{"formula": "hexagonal La2O3", "sg": "P-3m1", "case": "Mn on La's site, net spin 2 μB at charge +2 and 3 μB at charge +1", "xc": "DD-r2SCAN", "remark": "one charge is never the lowest (negative U); such values missed their lab check", "emission FWHM at 0 K for electron capture in charge state +2 [eV]": 0.59}
{"formula": "germanium (Ge)", "case": "Nb substitutional (NbGe), net spin 1 μB at charge 0 and 2 μB at charge -1", "xc": "DD-r2SCAN", "remark": "such values missed their lab check", "emission FWHM at 0 K for electron capture in charge state 0 [eV]": 0.05}
{"formula": "4H-silicon carbide", "case": "Ta in an interstitial position (Ta_i), net spin 1 μB at charge +4 and 0 μB at charge +3", "xc": "HSE06", "remark": "the same atoms are lower as another defect; an unsure charge correction; such values missed their lab check", "emission FWHM at 0 K for electron capture in charge state +4 [eV]": 0.33}
{"formula": "IGZO (InGaZnO4)", "sg": "P2/m, #10", "case": "Ga monovacancy (VGa), with its cations ordered, net spin 1 μB at charge 0 and 0 μB at charge -1", "xc": "HISS", "remark": "one charge is never the lowest (negative U); the same atoms are lower as another defect; such values missed their lab check", "emission linewidth at 0 K for hole capture by the -1 charge state [eV]": 0.54}
{"formula": "beta-gallium oxide", "sg": "C2/m, #12", "case": "Ga monovacancy (VGa), on the Ga site with 4 O neighbours at a mean 1.84 Å, net spin 2 μB at charge +1 and 1 μB at charge 0", "xc": "HSE06", "remark": "the same atoms are lower as another defect; one charge is never the lowest (negative U); such values missed their lab check", "emission FWHM at 0 K for electron capture in charge state +1 [eV]": 0.54}
{"formula": "α-quartz SiO2", "sg": "P3221", "case": "interstitial C, net spin 1 μB at charge -1 and 0 μB at charge -2", "xc": "r2SCAN", "remark": "such values missed their lab check", "emission linewidth at 0 K for hole capture by the -2 charge state [eV]": 0.70}
{"formula": "aluminum nitride (AlN)", "case": "Hg-for-Al substitution (HgAl), net spin 1 μB at charge 0 and 0 μB at charge -1", "xc": "HISS", "remark": "such values missed their lab check", "emission FWHM at 0 K for electron capture in charge state 0 [eV]": 0.45, "emission linewidth at 0 K for hole capture by the -1 charge state [eV]": 0.43}
{"formula": "beta-silicon nitride", "case": "Pt in an interstitial position (Pt_i), net spin 0 μB at charge 0 and 1 μB at charge -1", "xc": "r2SCAN", "remark": "one charge is never the lowest (negative U); such values missed their lab check", "emission linewidth at 0 K for hole capture by the -1 charge state [eV]": 0.58}
{"formula": "diamond (carbon)", "case": "Os substitutional (OsC), net spin 1 μB at charge +1 and 0 μB at charge 0", "xc": "r2SCAN", "remark": "one charge would lose its carrier to a band; such values missed their lab check", "emission FWHM at 0 K for electron capture in charge state +1 [eV]": 0.17}
{"formula": "o-hafnium oxide", "sg": "Pca21, #29", "case": "Y-for-Hf substitution (YHf), net spin 2 μB at charge +1 and 1 μB at charge 0", "xc": "HISS", "remark": "the same atoms are lower as another defect; such values missed their lab check", "emission FWHM at 0 K for electron capture in charge state +1 [eV]": 0.56}
{"formula": "silicon (Si)", "case": "S–vacancy pair (SSi–VSi), net spin 1 μB at charge +1 and 0 μB at charge 0", "xc": "r2SCAN", "remark": "the spin is unsure; a lower electronic state was found; such values missed their lab check", "emission linewidth at 0 K for hole capture by the 0 charge state [eV]": 0.08}
{"formula": "wurtzite GaN", "sg": "P63mc", "case": "interstitial Ni, net spin 1 μB at charge +1 and 0 μB at charge 0", "xc": "HISS", "remark": "such values missed their lab check", "emission linewidth at 0 K for hole capture by the 0 charge state [eV]": 0.36}
{"formula": "gallium arsenide (GaAs)", "case": "Cr-for-Ga substitution (CrGa), net spin 2 μB at charge +1 and 3 μB at charge 0", "xc": "r2SCAN", "remark": "may be a broken-symmetry spin state; such values missed their lab check", "emission FWHM at 0 K for electron capture in charge state +1 [eV]": 0.11}
{"formula": "CuAu-I ordered GaInAs2", "case": "Nb-for-Ga substitution (NbGa), net spin 1 μB at charge +1 and 2 μB at charge 0", "xc": "DD-r2SCAN", "remark": "such values missed their lab check", "emission linewidth at 0 K for hole capture by the 0 charge state [eV]": 0.12}
{"formula": "bixbyite In2O3", "sg": "Ia-3", "case": "Cr on In's site, on the In site with 6 O neighbours at a mean 2.18 Å, net spin 2 μB at charge +1 and 3 μB at charge 0, in a metastable form at charge +1", "xc": "DD-r2SCAN", "remark": "such values missed their lab check", "emission FWHM at 0 K for electron capture in charge state +1 [eV]": 0.56}
{"formula": "alpha-Al2O3", "sg": "R-3c", "case": "interstitial Co, net spin 2 μB at charge +1 and 1 μB at charge 0", "xc": "HISS", "remark": "one charge is never the lowest (negative U); a lower electronic state was found; such values missed their lab check", "emission linewidth at 0 K for hole capture by the 0 charge state [eV]": 0.74}
{"formula": "zinc-blende SiGe", "case": "C in an interstitial position (C_i), an ordered alloy, net spin 1 μB at charge +1 and 0 μB at charge 0", "xc": "HISS", "remark": "such values missed their lab check", "emission FWHM at 0 K for electron capture in charge state +1 [eV]": 0.15, "emission linewidth at 0 K for hole capture by the 0 charge state [eV]": 0.15}
{"formula": "monoclinic zirconia", "case": "Re-for-Zr substitution (ReZr), net spin 1 μB at charge -2 and 0 μB at charge -3", "xc": "HISS", "remark": "one charge is never the lowest (negative U); the spin is unsure; one vibration describes it poorly; the host also self-traps holes; such values missed their lab check", "emission linewidth at 0 K for hole capture by the -3 charge state [eV]": 0.40}